First-principles data

Compound, Space group, System, Theory, Result
AuC2N3, No. 63, ε_biax = -1.2% in the (001) plane, rVV10, energy relative to the unstrained structure 0.522 meV/atom; mean in-plane stress σ_∥ (positive = tensile) -0.512 GPa
Zn2SnSiO6, R3, "+3.6% biaxial strain in the (11-20) plane, other dimensions held", CHGNet 0.3.0+D3(BJ) (machine-learned potential), energy relative to the unstrained structure 31.16 meV/atom; mean in-plane stress σ_∥ (positive = tensile) 12.54 GPa
GeSi5, No. 44, "ε_[001] = +2%, uniaxial", r²SCAN, energy relative to the unstrained structure 3.359 meV/atom; uniaxial tensile stress (negative in compression) 2.689 GPa
Ge5Si3, No. 160, "ε_[11-20] = +2.4%, uniaxial", Tersoff (force field), energy relative to the unstrained structure 5.574 meV/atom; uniaxial tensile stress (negative in compression) 3.449 GPa
InAl2NP2, No. 44, ε_biax = +3% in the (001) plane, r²SCAN, energy relative to the unstrained structure 13.24 meV/atom; mean in-plane stress σ_∥ (positive = tensile) 3.803 GPa
KSeO2F, No. 11, "ε_[100] = +0.8%, uniaxial", r²SCAN, energy relative to the unstrained structure 0.148 meV/atom; uniaxial tensile stress (negative in compression) 0.320 GPa
Cd2Ge2AsP3, No. 5, "ε_[100] = -1%, uniaxial", PET-OMat-S (machine-learned potential), energy relative to the unstrained structure 0.536 meV/atom; uniaxial tensile stress (negative in compression) -0.715 GPa
Ca3AlO, No. 221, "ε_[110] = -0.5%, uniaxial", MACE-MPA-0 (machine-learned potential), energy relative to the unstrained structure 0.141 meV/atom; uniaxial tensile stress (negative in compression) -0.387 GPa
Nb5Fe, No. 123, "+1.6% (001) biaxial strain, out-of-plane dimension fixed", MEAM (force field), energy relative to the unstrained structure 9.958 meV/atom; mean in-plane stress σ_∥ (positive = tensile) 5.716 GPa
WMo3Te8, No. 44, ε_biax = +1.5% in the (010) plane, rVV10, energy relative to the unstrained structure 4.959 meV/atom; mean in-plane stress σ_∥ (positive = tensile) 1.952 GPa
Sn2GeSi, No. 25, ε_biax = +0.75% in the (001) plane, HSE, energy relative to the unstrained structure 0.982 meV/atom; mean in-plane stress σ_∥ (positive = tensile) 0.757 GPa
Hg3ZnSeTe3, No. 25, ε_biax = +0.8% in the (001) plane, PET-OMAD-S (machine-learned potential), energy relative to the unstrained structure 0.477 meV/atom; mean in-plane stress σ_∥ (positive = tensile) 0.302 GPa
Si3Ge2Sn, No. 119, -3.6% axial strain along [001] at fixed cross-section, r2SCAN+rVV10, energy relative to the unstrained structure 12.93 meV/atom; uniaxial tensile stress (negative in compression) -4.925 GPa
γ-TeO2, -, "ε_[100] = -3.6%, uniaxial", r²SCAN, energy relative to the unstrained structure 4.010 meV/atom; uniaxial tensile stress (negative in compression) -2.340 GPa
zinc blende BeTe, -, ε_biax = +1.2% in the (110) plane, PET-OMAD-S (machine-learned potential), energy relative to the unstrained structure 2.615 meV/atom; mean in-plane stress σ_∥ (positive = tensile) 1.543 GPa
ScAgZnAl, F-43m, +3% biaxial strain in the (001) plane, MACE-MPA-0 (machine-learned potential), energy relative to the unstrained structure 6.405 meV/atom; mean in-plane stress σ_∥ (positive = tensile) 2.108 GPa